Formula  Theory  Remark  Adatom binding energy at the foot of the step, relative to the free atom (negative if bound) [eV]
lone Ru adatom on stepped Os(0001) at the B step (triangular microfacet)  RPBE  the same calculation in r2SCAN+rVV10 missed its lab check on metal adatoms; functionals disagree on its spin  -5.461